Simulation summary

Fr5HF4(110) slab in #87, 13.7 Å thick film
functional: HSE06
computed direct gap E_g,dir: 3.634 eV

BiPd9Nb2 in #123, V(Pd)[0] (site 1 of 4), 24-site supercell
functional: PBEsol
density of states N(E) averaged over approximately E_F ± 0.4 eV: 0.675 states/eV per atom

V2CuGa in P21/m
functional: r2SCAN+rVV10
density of states N(E) averaged over approximately E_F ± 0.2 eV: 0.547 states/eV per atom

scheelite-type BiLiF4(101) slab, 14.3 Å thick film
functional: HSE06
computed direct gap E_g,dir: 6.337 eV